Computed values

According to r²SCAN, W10NiC10 in P3m1, #156 has an atomic volume of 10.7 Å3/atom.